First-principles data

## reaction Ta((CH3)3CN)(NH2)* → Ta((CH3)3CN)(NH)* + H* on N-terminated ε-TaN(10-11)
RPBE//rev-vdW-DF2 results
remark: the barrier may be too low, as DFT didn't follow the whole path
reaction barrier measured from the adsorbed reactant: 1.09 eV

## CNH2* → NH2* + C* on Si-terminated NiSi2(111)
optB88-vdW//rev-vdW-DF2 results
remark: the same calculation in rev-vdW-DF2 missed its lab check
reaction barrier measured from the adsorbed reactant: 0.92 eV

## H loss from adsorbed cyclo[C(CH3)(SiH3)CHCHCHCH] to give adsorbed cyclo[C(CH3)(SiH2)CHCHCHCH] and adsorbed H on Sc/Si-terminated ScSi(010) (axes ordered c < a < b)
r²SCAN+rVV10//rev-vdW-DF2 results
remark: the same calculation in rev-vdW-DF2 missed its lab check; the program warned about an electronic state; it probably has a faster way to split
reaction barrier measured from the adsorbed reactant: 0.37 eV
saddle-point energy with respect to the gaseous reactant: -1.85 eV

## dissociation of SiH2OC(CF3)(CHC(CF3)(O))* into hfac* and SiH2* on the Ir(111) surface, hfac: hexafluoroacetylacetonate
optB88-vdW//rev-vdW-DF2 results
remark: the same calculation in rev-vdW-DF2 missed its lab check; a pose with a barely broken bond is lower; further bonds break past the saddle
reaction barrier measured from the adsorbed reactant: 0.70 eV

## decomposition of adsorbed CH2C(C)CC to adsorbed CH2CCC and adsorbed atomic carbon on the Ru(0001) surface
rev-vdW-DF2 results
remark: this method missed its lab check
reaction barrier measured from the adsorbed reactant: 1.26 eV

## elementary step cyclo[CCH2CHCHCHCHCH2CH]* ⟶ cyclo[CCH2CHCHCHCHCHCH]* + H* on the Al-terminated (001) facet of θ-phase CuAl2
optB88-vdW//rev-vdW-DF2 results
remark: the same calculation in rev-vdW-DF2 missed its lab check
reaction barrier measured from the adsorbed reactant: 1.02 eV

## SiH3N(CH3)2* dissociation to SiH2N(CH3)2* + H* over the Ru/Si-terminated CsCl-type RuSi(110) slab
RPBE//rev-vdW-DF2 results
remark: the saddle has no imaginary mode on a rigid slab; it probably has a faster way to split
reaction barrier measured from the adsorbed reactant: 0.16 eV
saddle-point energy with respect to the gaseous reactant: -0.73 eV

## the reaction Al(CH3CH(CH2)CH3)3Cl* → Al(CH3CH(CH2)CH3)3* + Cl* on Al-terminated γ-TiAl(110)
RPBE//rev-vdW-DF2 results
reaction barrier measured from the adsorbed reactant: 0.76 eV